First-principles data

## zinc-blende GaAs, Ir-on-Ga substitution, charge 0, spin 1, about Cs symmetry, nucleus: As with 4 Ga at 2.45 to 2.46 Å, 6.19 Å from the atom with the most spin, mean of 4 alike
HSE06 results
remark: the ground state is unsure
quadrupole coupling constant e²qQ/h of ⁷⁵As: 5.80 MHz
nuclear quadrupole coupling asymmetry η: 0.20
N↑ − N↓ in the atom's Voronoi cell: 0.021 electrons
PAW-sphere s spin population of the atom: 0.003 electrons
p contribution to the site's PAW-sphere spin magnetisation: 0.009 electrons